First-principles data

In experiments on FeWO4 (P2/c), the refractive index is 2.4 (ferberite, at 671 nm). Calculations on wolframite-type FeWO₄ (gap: HSE06, wavelength: 589, thickness: 500) with an independent-particle absorption spectrum (r2SCAN+U, shifted to HSE06's gap) yield a computed absorption onset offset E_onset − Eg of 0.24 eV, a real part of the complex refractive index at 589 nm of 2.46 and a birefringence at a wavelength of 589 nm of 0.202.